Computed values

Task: estimate the r2SCAN+U result for Fe3Ge2O8 (space group P2_1/c, monoclinic) (remark: without scattering by spins).
Answer: κph,a (300 K, r2SCAN+U BTE) 6.28 W m-1 K-1, lattice thermal conductivity along the b axis at 300 K (BTE, r2SCAN+U) 7.50 W m-1 K-1, c-axis lattice thermal conductivity at 300 K from the Boltzmann transport equation with r2SCAN+U 6.25 W m-1 K-1, phonon thermal conductivity κph in the direction where it is highest, from the Boltzmann equation with r2SCAN+U at 300 K 7.50 W m-1 K-1 and directionally averaged isotopically pure lattice thermal conductivity κ_lat at 300 K from the Boltzmann transport equation with r²SCAN+U 6.86 W m-1 K-1

Q: What does r2SCAN+U give for Sr16Cu8O23 (space group P-1, triclinic) (remark: without scattering by spins)?
A: The κph,a (300 K, r2SCAN+U BTE) is 5.59 W m-1 K-1, the lattice thermal conductivity along the b axis at 300 K (BTE, r2SCAN+U) is 5.08 W m-1 K-1, the c-axis lattice thermal conductivity at 300 K from the Boltzmann transport equation with r2SCAN+U is 4.86 W m-1 K-1, the phonon thermal conductivity κph in the direction where it is highest, from the Boltzmann equation with r2SCAN+U at 300 K is 5.64 W m-1 K-1 and the directionally averaged isotopically pure lattice thermal conductivity κ_lat at 300 K from the Boltzmann transport equation with r²SCAN+U is 5.23 W m-1 K-1.

Task: estimate the r2SCAN+U result for NaNi2O4 (space group Pmmn) (remark: without scattering by spins).
Answer: κph,a (300 K, r2SCAN+U BTE) 2.62 W m-1 K-1, lattice thermal conductivity along the b axis at 300 K (BTE, r2SCAN+U) 19.13 W m-1 K-1, c-axis lattice thermal conductivity at 300 K from the Boltzmann transport equation with r2SCAN+U 12.71 W m-1 K-1, phonon thermal conductivity κph in the direction where it is highest, from the Boltzmann equation with r2SCAN+U at 300 K 19.13 W m-1 K-1 and directionally averaged isotopically pure lattice thermal conductivity κ_lat at 300 K from the Boltzmann transport equation with r²SCAN+U 11.87 W m-1 K-1

Task: estimate the r2SCAN+U result for Ni3O4 (space group Cmmm, orthorhombic) (remark: without scattering by spins).
Answer: κph,a (300 K, r2SCAN+U BTE) 17.40 W m-1 K-1, lattice thermal conductivity along the b axis at 300 K (BTE, r2SCAN+U) 18.24 W m-1 K-1, c-axis lattice thermal conductivity at 300 K from the Boltzmann transport equation with r2SCAN+U 35.57 W m-1 K-1, phonon thermal conductivity κph in the direction where it is highest, from the Boltzmann equation with r2SCAN+U at 300 K 35.57 W m-1 K-1 and directionally averaged isotopically pure lattice thermal conductivity κ_lat at 300 K from the Boltzmann transport equation with r²SCAN+U 24.69 W m-1 K-1

Q: What does r2SCAN+U give for CoMnO3 (space group R-3) (remark: without scattering by spins)?
A: The κph,a (300 K, r2SCAN+U BTE) is 20.08 W m-1 K-1, the lattice thermal conductivity along the b axis at 300 K (BTE, r2SCAN+U) is 20.08 W m-1 K-1, the c-axis lattice thermal conductivity at 300 K from the Boltzmann transport equation with r2SCAN+U is 15.11 W m-1 K-1, the phonon thermal conductivity κph in the direction where it is highest, from the Boltzmann equation with r2SCAN+U at 300 K is 20.08 W m-1 K-1 and the directionally averaged isotopically pure lattice thermal conductivity κ_lat at 300 K from the Boltzmann transport equation with r²SCAN+U is 18.43 W m-1 K-1.

Task: estimate the r2SCAN+U result for CoAl(BO3)2 (space group P2/c, monoclinic).
Answer: κph,a (300 K, r2SCAN+U BTE) 41.25 W m-1 K-1, lattice thermal conductivity along the b axis at 300 K (BTE, r2SCAN+U) 43.55 W m-1 K-1, c-axis lattice thermal conductivity at 300 K from the Boltzmann transport equation with r2SCAN+U 45.27 W m-1 K-1, phonon thermal conductivity κph in the direction where it is highest, from the Boltzmann equation with r2SCAN+U at 300 K 47.25 W m-1 K-1, Λ50 (r2SCAN+U phonon BTE, 300 K) 76.0 nm and directionally averaged isotopically pure lattice thermal conductivity κ_lat at 300 K from the Boltzmann transport equation with r²SCAN+U 44.13 W m-1 K-1

Task: estimate the r2SCAN+U result for K2Cu3(SeO3)4 (space group P-1, triclinic) (remark: without scattering by spins).
Answer: κph,a (300 K, r2SCAN+U BTE) 1.30 W m-1 K-1, lattice thermal conductivity along the b axis at 300 K (BTE, r2SCAN+U) 2.53 W m-1 K-1, c-axis lattice thermal conductivity at 300 K from the Boltzmann transport equation with r2SCAN+U 0.83 W m-1 K-1, phonon thermal conductivity κph in the direction where it is highest, from the Boltzmann equation with r2SCAN+U at 300 K 2.53 W m-1 K-1 and directionally averaged isotopically pure lattice thermal conductivity κ_lat at 300 K from the Boltzmann transport equation with r²SCAN+U 1.40 W m-1 K-1

Task: estimate the r2SCAN+U result for Cs3CuO3 (space group P2_1/c, monoclinic).
Answer: κph,a (300 K, r2SCAN+U BTE) 0.59 W m-1 K-1, lattice thermal conductivity along the b axis at 300 K (BTE, r2SCAN+U) 0.46 W m-1 K-1, c-axis lattice thermal conductivity at 300 K from the Boltzmann transport equation with r2SCAN+U 0.53 W m-1 K-1, phonon thermal conductivity κph in the direction where it is highest, from the Boltzmann equation with r2SCAN+U at 300 K 0.59 W m-1 K-1, Λ50 (r2SCAN+U phonon BTE, 300 K) 3.1 nm and directionally averaged isotopically pure lattice thermal conductivity κ_lat at 300 K from the Boltzmann transport equation with r²SCAN+U 0.53 W m-1 K-1